Calculated properties

Bi2Sb4Se9, 2D form; DFT-PBEsol; CBM depth below vacuum 4.97 eV
CsGaS2-mC16(001) surface (#15), 5.5 Å film; DFT-r2SCAN; CBM depth below vacuum 1.64 eV
BInP2(11-20) surface (#156), 7.2 Å film; DFT (LDA); CBM depth below vacuum 4.45 eV
Al3AsP2(11-20) surface (#156), 9.8 Å film; DFT-HSE06; CBM depth below vacuum 4.50 eV
Pb2TeS (R-3m), (11-20) surface, 6.5 Å film; DFT-r2SCAN; CBM depth below vacuum 4.39 eV
As2Ga5PSb2(11-20) surface (#160), 6.2 Å film; DFT-PBE; CBM depth below vacuum 4.71 eV
ferroelectric LiNbO3(11-20) surface, 7.7 Å film; DFT-PBE; CBM depth below vacuum 4.27 eV [experiment: LiNbO3 (R3c): electron affinity = 1.5 eV]
O4SiTi(100) surface (#65), 6.2 Å film; DFT-PBE; CBM depth below vacuum 4.61 eV
cuprite Cu2O(111) surface, 9.9 Å film; DFT-PBE; CBM depth below vacuum 4.36 eV [experiment: Cu2O (cuprite, Pn-3m): electron affinity = 3.1 eV (300 K, approximate)]
ZrSe2, sheet; DFT-PBE; CBM depth below vacuum 5.12 eV
rhombohedral CuO2Sc(10-10) surface, 5.5 Å film; DFT-PBEsol; CBM depth below vacuum 4.46 eV
layered perovskite LaLiO4Ti(100) surface, 9.4 Å film; DFT (LDA); CBM depth below vacuum 3.17 eV
ZnZrO3 (R3c), (11-20) surface, 7.9 Å film; DFT (LDA); CBM depth below vacuum 3.26 eV
SeTeZn2(11-20) surface (#160), 8.4 Å film; DFT (LDA); CBM depth below vacuum 3.68 eV
PbGeS3, sheet; PBE+D3(BJ); CBM depth below vacuum 3.48 eV
GeSe2Sn (#11), 2D form, 2 layers; DFT (LDA); CBM depth below vacuum 4.53 eV
MgO3Zn2(010) surface (#44), 19.4 Å film; HSE06@PBE; CBM depth below vacuum 4.39 eV
Li4AgCl5 (I4/mmm), (100) surface, 7.5 Å film; DFT-HSE06; CBM depth below vacuum 2.70 eV
AlGa2N3(010) surface (#44), 14.2 Å film; DFT-PBEsol; CBM depth below vacuum 3.82 eV
GeSiO4 (C2221), (110) surface, 10.2 Å film; HSE06@PBE; CBM depth below vacuum 3.90 eV
orthorhombic BF4Na(001) surface, 3.4 Å film; DFT-PBEsol; CBM depth below vacuum 1.58 eV
InS (#194), 2D form, 1 layer; PBE+D3(BJ); CBM depth below vacuum 4.54 eV
Bi2GeTe4 (#166), 2D form, 1 layer; vdW-DF-cx; CBM depth below vacuum 4.39 eV
CdPbSSe (R3m), (11-20) surface, 6.1 Å film; DFT-PBEsol; CBM depth below vacuum 3.19 eV
argutite (GeO2), (001) facet, 4.3 Å film; DFT-PBEsol; CBM depth below vacuum 6.34 eV
rutile O2V(001) surface (#136), 4.2 Å film; DFT-r2SCAN; CBM depth below vacuum 4.97 eV
ScAlO3 (R3c), (11-20) surface, 5.1 Å film; DFT-PBE; CBM depth below vacuum 2.89 eV
rock-salt PbSe (Fm-3m), (001) surface, 6.2 Å film; DFT-r2SCAN; CBM depth below vacuum 2.90 eV [experiment: PbSe (Fm-3m): electron affinity = 4.2 eV]
CdCl4Zn (#12), 2D form, 1 layer; PBE+D3(BJ); CBM depth below vacuum 3.76 eV
AsBeLi(100) surface (#129), 7.5 Å film; DFT-PBE; CBM depth below vacuum 2.82 eV
BiSSbTe2 (#160), 2D form, 1 layer; DFT-HSE06 (remark: doubtful); CBM depth below vacuum 3.90 eV
tetragonal scheelite BiO4V(001) surface, 8.7 Å film; DFT-PBEsol; CBM depth below vacuum 5.27 eV